{"compound": "W(110) slab with a p(2×1) array of O adatoms in threefold-coordinated hollows (½ monolayer)", "system": "surface O atom (bonded to 3 W, and to Al of the adsorbate; 0.2 Å above the adsorbate-free surface's top heavy atom; one of 2 alike) beside the adsorbed product of the step AlMe3 → AlMe2* + Me*, coverage 0.88 per nm²", "method": "r²SCAN+rVV10", "remark": "the product may have lower forms", "minimum bond distance r_min(O–W) [Å]": 2.08, "maximum O–W bond length [Å]": 2.24, "d(O–Al_ads) [Å]": 1.89}